Calculated properties

At the r2SCAN+U level, BeV2O6 (space group C2) shows a volume of 13.9 Å³/atom.